DFT results

CrTi3S6 in P-31c by r2SCAN -> average Bader volume per Cr atom 10.2 Å3, average Bader volume per Ti atom 9.0 Å3, average Bader volume per S atom 23.3 Å3
UMn$_{2}$Rb$_{2}$Se$_{6}$ in C2/m by r2SCAN+rVV10 -> average Bader volume per Rb atom 28.6 Å3, average Bader volume per Mn atom 12.0 Å3, average Bader volume per U atom 19.5 Å3, average Bader volume per Se atom 34.2 Å3
Cs<sub>2</sub>LiScAs<sub>2</sub> in Ibam by r2SCAN+rVV10 -> average Bader volume per Cs atom 38.6 Å3, average Bader volume per Li atom 4.2 Å3, average Bader volume per Sc atom 12.6 Å3, average Bader volume per As atom 45.3 Å3
Nb3Te2Se4 in P3m1 by r2SCAN+rVV10 -> average Bader volume per Nb atom 14.6 Å3, average Bader volume per Te atom 33.0 Å3, average Bader volume per Se atom 28.5 Å3
C<sub>36</sub>H<sub>30</sub>Ge<sub>2</sub>O<sub>2</sub> in P-1 by r2SCAN+rVV10 -> average Bader volume per Ge atom 11.0 Å3, average Bader volume per H atom 6.9 Å3, average Bader volume per C atom 12.0 Å3, average Bader volume per O atom 15.9 Å3
Ni<sub>5</sub>SnSi in P4/mmm by r2SCAN -> average Bader volume per Ni atom 12.2 Å3, average Bader volume per Sn atom 15.1 Å3, average Bader volume per Si atom 10.6 Å3
CaCo<sub>6</sub>Ga<sub>6</sub> in Immm by r2SCAN -> average Bader volume per Ca atom 12.1 Å3, average Bader volume per Co atom 13.0 Å3, average Bader volume per Ga atom 15.0 Å3
RbTl(SeH)<sub>2</sub> in I4/m by r2SCAN+rVV10 -> average Bader volume per Rb atom 26.3 Å3, average Bader volume per Tl atom 32.0 Å3, average Bader volume per H atom 6.8 Å3, average Bader volume per Se atom 33.7 Å3
Pd<sub>2</sub>ZrSe<sub>3</sub> in P2<sub>1</sub>/m by r2SCAN+rVV10 -> average Bader volume per Pd atom 18.6 Å3, average Bader volume per Zr atom 13.6 Å3, average Bader volume per Se atom 26.7 Å3
Al<sub>2</sub>CS in I-42d by r2SCAN -> average Bader volume per Al atom 5.0 Å3, average Bader volume per C atom 23.4 Å3, average Bader volume per S atom 27.4 Å3
SrRu<sub>2</sub>Zn<sub>2</sub>C in P4/mmm by r2SCAN -> average Bader volume per Sr atom 17.6 Å3, average Bader volume per Ru atom 17.2 Å3, average Bader volume per Zn atom 16.7 Å3, average Bader volume per C atom 10.5 Å3
Y<sub>7</sub>FeBr<sub>12</sub> in P-1 by r2SCAN+rVV10 -> average Bader volume per Y atom 16.5 Å3, average Bader volume per Fe atom 31.7 Å3, average Bader volume per Br atom 37.7 Å3
Ca6RuO8 in Fm-3m by r2SCAN -> average Bader volume per Ca atom 11.8 Å3, average Bader volume per Ru atom 11.3 Å3, average Bader volume per O atom 15.8 Å3
Sc<sub>3</sub>Hf<sub>2</sub>Cu<sub>3</sub> in Immm by r2SCAN -> average Bader volume per Sc atom 12.0 Å3, average Bader volume per Hf atom 22.3 Å3, average Bader volume per Cu atom 22.3 Å3
ZrPdAl in Pnma by r2SCAN -> average Bader volume per Zr atom 15.8 Å3, average Bader volume per Pd atom 25.6 Å3, average Bader volume per Al atom 11.4 Å3
CsSbO<sub>2</sub> in C2/c by r2SCAN -> average Bader volume per Cs atom 36.5 Å3, average Bader volume per Sb atom 25.6 Å3, average Bader volume per O atom 16.9 Å3